BaMn2Bi2 [I4/mmm], (103) surface, ending in Mn over Bi, from the bulk band edges | r2SCAN+rVV10 | VBM depth below vacuum: 3.81 eV
wurtzite BeO [P6$_{3}$mc, No. 186], beryllium divacancy (V$_\text{Be}$–V$_\text{Be}$) | HSE06 hybrid DFT (remark: v_Be–v_Be(-4) may not be converged; v_Be–v_Be can rearrange into a lower defect) | μ$_{spin}$(q = -4): 0 μB
Ba$_{3}$MoN$_{3}$(10$\bar{1}$1) surface [P6$_{3}$/m, No. 176], Ba termination above Ba and N | r2SCAN+rVV10 | displacement of surface barium atoms away from the middle of the slab: -0.17 Å
monoclinic HfO$_{2}$ [P2$_{1}$/c, No. 14], N–H defect pair (N$_\text{i}$–H$_\text{i}$) | HSE06 hybrid DFT (remark: H_i–N_i(-2) can rearrange into a lower defect; the host may rearrange around H_i–N_i(-2); H_i–N_i can rearrange into a lower defect; N_i(-3) can rearrange into a lower defect; the host may rearrange around N_i(-3); N_i can rearrange into a lower defect) | E$_{b}$ ((H$_\text{i}$-N$_\text{i}$) (q = -2) from H$_\text{i}$ (q = +1) + N$_\text{i}$ (q = -3), energy released on pairing): 1.88 eV
corundum (Al$_{2}$O$_{3}$), H–F defect pair (H$_\text{i}$–F$_\text{O}$) | HSE06 hybrid DFT | E$_{b}$ (E$_{F}$ = E$_{v}$ + E$_{g}$/2, energy released on pairing): -0.12 eV | E$_{b}$ (n-type limit, E$_{F}$ = E$_{c}$, energy released on pairing): 0.58 eV | E$_{b}$ (neutral pair from neutral constituents, energy released on pairing): 4.12 eV
LiNbO3-type ZnSnO$_{3}$, H in an interstitial position | HSE06 hybrid DFT | donor level (+/0) above E$_{v}$: 3.13 eV | donor ionization energy (+/0): 0.01 eV
rutile GeO$_{2}$, interstitial vanadium diffusion, doubly positive, unpaired electrons: 3 | r2SCAN meta-GGA | migration energy along [0 0 1]: 1.36 eV | 3D migration energy E$_{m}$ (upper bound): 1.70 eV
Bi$_{6}$SnSe$_{10}$(0001) surface [R$\bar{3}$m, No. 166], Se termination above Bi, Se, Bi, Se, Se, Bi, Se and Sn, from the bulk band edges | HSE06 hybrid DFT | conduction band minimum below the vacuum level: 5.04 eV
hexagonal La$_{2}$O$_{3}$, Al$_\text{i}$ migration, singly positive | HSE06 hybrid DFT (remark: The lowest form's or the saddle's largest moves, in the smaller cell and then in HSE06, add up to over 0.8 Å, so HSE06's value is less sure; this method missed its lab check) | diffusion barrier in the (0 0 1) plane: 0.97 eV
Cr$_{3}$C$_{2}$(130) surface [Cmcm, No. 63], Cr termination above C | r2SCAN meta-GGA | surface energy per unit area: 1.96 J/m²
Ag, Sn in dilute solid solution | r2SCAN meta-GGA (remark: it replaces Ag) | enthalpy of dissolution of the solute from its elemental form: 0.08 eV | solution energy at the solubility limit: 0.08 eV | ΔV: 5.9 Å³ per solute atom | strongest solute–vacancy binding energy among neighboring sites: 0.15 eV
K$_{3}$BP$_{2}$(110) surface [C2/c, No. 15], KP termination above K | r2SCAN+rVV10 | occupied surface-state energy relative to the VBM: 0.14 eV | mean tensile surface stress (τ$_{11}$ + τ$_{22}$)/2: 0.1 N/m